compound  system  functional  remark  Arrhenius activation energy E$_{a}$ with the adsorbed state as initial state, T = 250 °C [eV]  common logarithm of the forward reaction rate coefficient (per second, from the adsorbed state) at 250 °C  log10(k$_{rev}$/s⁻¹) at 250 °C  base-10 logarithm of the reactive sticking coefficient, 250 °C
a-SiO$_{2}$ (4.1 OH/nm²)  reaction O-H* + Hf(NMe2)4 → O-Hf(NMe2)3* + HNMe2 (Hf(NMe2)4 = tetrakis(dimethylamido)hafnium) at a full inhibitor layer of 2,2,6,6-tetramethyl-3,5-heptanedione (enol) (bound by Hthd + OH* → C11H19O2* + H2O; 1.4 per nm²), in-plane cell area 1.45 nm², pressure of the gas 10 Pa  transition-state theory on ωB97M-V//r²SCAN+rVV10  not checked against measurements; from a constrained structure, not a true saddle; one patch of a glass that a learned potential made; the reference layer relaxed to a lower form; the slab has a lower form; with estimated vibrations  1.20  -1.6  2.0  -12.0